Formula & Case & Method & Remark & Result \\
\hline
free-standing (-111) slab of monoclinic (P21/c) Hf$_{0.5}$Zr$_{0.5}$O$_{2}$ with 8 cation layers & alternately stacked Hf and Zr planes, 2 F replacing one O at a coverage of 4 substitution(s) per 44 Å² cell on each face & r²SCAN+rVV10 & not checked against measurements & mean Bader charge of the cations in cation layer 7 from the higher-vacuum-level face 2.68 e; mean Bader charge of the cations in cation layer 8 from the higher-vacuum-level face 2.73 e \\
substrate-free HfO$_{2}$ film with a thickness of 8 cation layers, cut parallel to the (101) plane of the polar Pca21 crystal & polar axis c, with 1 × (3 O replaced by 2 N) on each face per 36 Å² cell, faces named by its polarization as cut & r²SCAN+rVV10 & not checked against measurements; the film left that phase as it relaxed, and what it became depends on the search & mean cation Bader charge Q$_{B}$ in cation layer 7 from the positively polarised surface 2.57 e; mean cation Bader charge Q$_{B}$ in cation layer 8 from the positively polarised surface 2.45 e \\